Calculated properties

Within r2SCAN-D4//PBE0-D3(BJ), the gas-phase reaction SeH(OEt) → SeH2 + MeCHO (remark: not checked against measurements) is found to have a reaction enthalpy ΔH$_{r}$ at T = 298 K of -40.2 kJ/mol. the gas-phase reaction Si(CH3)3(OCH3) + C6H5OH → Si(CH3)3(OC6H5) + CH3OH (second reactant: a molecular model of a phenolic hydroxyl; surface modeled: an oxidised carbon mask, or a resist) was studied in ωB97M-V//ωB97X-D3(BJ) (remark: not checked against measurements), where its enthalpy change of the reaction at 298 K equals 0.2 kJ/mol, its ΔG$_{rxn}$ (100 °C, 1 bar) equals 7.1 kJ/mol, its ΔG$_{rxn}$ (200 °C, 1 bar) equals 9.4 kJ/mol, its ΔG$_{rxn}$ (300 °C, 1 bar) equals 11.9 kJ/mol and its ΔG$_{rxn}$ (400 °C, 1 bar) equals 14.4 kJ/mol. Within r2SCAN-D4//ωB97X-D3(BJ), the gas-phase reaction MoOCl4 + Si(CH3)(OSiH3)3 → MoO(CH3)Cl3 + SiCl(OSiH3)3 (second reactant: a molecular model of a methyl; surface modeled: a low-k organosilicate) (remark: not checked against measurements) is found to have an enthalpy change of the reaction at 298 K of 7.7 kJ/mol. Within PBE0-D3(BJ), the gas-phase reaction B(OMe)3 + H2S → B(OMe)2(SH) + MeOH (remark: not checked against measurements) is found to have a reaction enthalpy ΔH$_{r}$ at T = 298 K of 61.1 kJ/mol and an entropy of reaction, ΔS$_{rxn}$ (T = 298 K, P = 1 bar) of 19 J/(mol K). Within PBE0-D3(BJ)//ωB97X-D3(BJ), the gas-phase formation of MoClF4 and AlCl2F from MoF5 and AlCl3 via ligand exchange (remark: not checked against measurements) is found to have an enthalpy change of the reaction at 298 K of -26.3 kJ/mol. Within PBE0-D3(BJ), the gas-phase reaction TaF5 + H2S → TaF4(SH) + HF (remark: not checked against measurements) is found to have a reaction enthalpy ΔH$_{r}$ at T = 298 K of 59.0 kJ/mol and an entropy of reaction, ΔS$_{rxn}$ (T = 298 K, P = 1 bar) of 1 J/(mol K). gas-phase H2O activation by RhCl(PF3) through oxidative addition to yield RhH(OH)Cl(PF3) was studied in PW6B95-D3(BJ)//ωB97X-D3(BJ) (remark: the same calculation in ωB97M-V missed its lab check on transition metals' reaction enthalpies; a species has a lower, rearranged form), where its enthalpy change of the reaction at 298 K equals -20.9 kJ/mol. Within RPBE//PBE0-D3(BJ), the gas-phase reaction Al(CH3CH(CH2)CH3)Cl2 → AlCl2 + CH3CH(CH2)CH3 (remark: not checked against measurements) is found to have a reaction enthalpy Δ$_{r}$H at T = 298 K of 278.5 kJ/mol.